Computed values

When positive charge carriers (holes) in Bi₂Sn₂Te₅ (bismuth tin telluride) [P3̄m1, no. 164] is calculated with r2SCAN + SOC (remark: The undoped crystal's own electrons and holes change the coefficient by 10 μV/K or more up to 10¹⁹ per cm³ at 300 K, up to 10²⁰ at 600 K and up to 10²⁰ at 900 K, and the second set's often at heavier doping and lower temperature too. Those values hang on the overlap, and on giving electrons and holes the same relaxation time. r2SCAN can close a real gap. HSE06 gives these bands no gap), the Seebeck coefficient at 300 K (doping 1e+18 per cm³) is 137 μV/K, the Seebeck coefficient at 300 K (doping 1e+19 per cm³) is 165 μV/K, the Seebeck coefficient at 300 K (doping 1e+20 per cm³) is 143 μV/K and the Seebeck coefficient at 300 K (doping 1e+21 per cm³) is 40 μV/K.